At the r2SCAN+rVV10 level, the SrF₂ (110) (Fm3̄m)/CaCrO₄ (101) (I4₁/amd) interface, lattice match 3 shows an interfacial work of separation of 0.959 J/m2, a minimum atom–atom distance between film and substrate of 2.29 Å and an interfacial dipole energy of -0.210 eV.
According to r2SCAN+rVV10 with HSE06 band edges, I-42d AgAlS2(110) on F-43m ZnS(110) has a valence band offset (AgAlS₂ relative to ZnS) of 0.250 eV and a conduction band offset (AgAlS₂ relative to ZnS) of 0.0381 eV.
According to r2SCAN+rVV10 with HSE06 band edges, the SrSnO₃ (001) (Pnma)/LaTaO₄ (100) (P2₁/c) heterojunction has a valence band offset (SrSnO₃ relative to LaTaO₄) of -0.618 eV and a conduction band offset (SrSnO₃ relative to LaTaO₄) of -2.04 eV.
According to r2SCAN+rVV10, the GaAs (110) (F4̄3m)/SrTiO₃ (100) (Pm3̄m) interface, lattice match 3 has an interfacial work of separation of 0.676 J/m2, a minimum atom–atom distance between film and substrate of 1.97 Å and an interfacial dipole energy of 0.356 eV.
At the r2SCAN+rVV10 with HSE06 band edges level, C (0001) (P6₃/mmc) on BaSnO₃ (100) (Pm3̄m) (remark: this method failed a lab check: a barrier's change between two metals on one substrate) shows an electron barrier height of 0.749 eV and a hole barrier height of 1.84 eV.
At the r2SCAN+rVV10 level, the SnS (100) (Pnma)/KDyS₂ (101̄4) (R3̄m) interface shows an interfacial work of separation of 0.476 J/m2, a minimum atom–atom distance between film and substrate of 2.88 Å and an interfacial dipole energy of 0.627 eV.
According to HSE06 + SOC, Ge/Al0.1875Ga0.8125As on GaAs(110) has a valence band offset (Ge relative to Al₀.₁₈₇₅Ga₀.₈₁₂₅As) of 0.723 eV, a calculated energy gap of Ge of 0.711 eV and a calculated energy gap of Al₀.₁₈₇₅Ga₀.₈₁₂₅As of 1.53 eV.
At the r2SCAN+rVV10 level, the Al (100) (Fm3̄m)/CaWO₄ (001) (I4₁/a) interface, lattice match 2 (remark: this method failed a lab check: work of separation) shows an interfacial work of separation of 0.603 J/m2.
At the r2SCAN+rVV10 level, P63/mmc Tm(0001) on P-3m1 La2O2S(0001) (remark: this method failed a lab check: work of separation) shows an interfacial work of separation of 1.78 J/m2.
At the r2SCAN+rVV10 level, the Pt (110) (Fm3̄m)/SiGe (110) (F4̄3m) interface, lattice match 2 (remark: this method failed a lab check: work of separation) shows an interfacial work of separation of 4.29 J/m2.
According to r2SCAN+rVV10, the WTe₂ (001) (Pmn2₁)/PtAs₂ (100) (Pa3̄) interface has a minimum atom–atom distance between film and substrate of 3.05 Å and an interfacial dipole energy of -0.433 eV.
At the r2SCAN+rVV10 level, the Au (100) (Fm3̄m)/BaTiO₃ (100) (Amm2) interface (remark: this method failed a lab check: work of separation) shows an interfacial work of separation of 0.992 J/m2.
According to r2SCAN+rVV10, the Mg₃P₂ (110) (Ia3̄)/InP (110) (F4̄3m) interface has an interfacial work of separation of 1.65 J/m2, a minimum atom–atom distance between film and substrate of 2.48 Å and an interfacial dipole energy of -0.601 eV.
At the r2SCAN+rVV10 level, P63/mmc Ru(10-10) on C2/c CaAl4O7(100) shows a minimum atom–atom distance between film and substrate of 1.98 Å and an interfacial dipole energy of 1.70 eV.
At the r2SCAN+rVV10 level, the CaF₂ (111) (Fm3̄m)/NaCl (100) (Fm3̄m) interface shows an interfacial work of separation of 0.247 J/m2, a minimum atom–atom distance between film and substrate of 2.46 Å and an interfacial dipole energy of -0.316 eV.
According to r2SCAN+rVV10, the In2Se3-oct/PdS₂ vdW heterojunction has an interlayer binding energy per unit area of 14.2 meV/Å^2, a vdW gap width of 3.24 Å and an interface dipole potential step of 0.104 eV.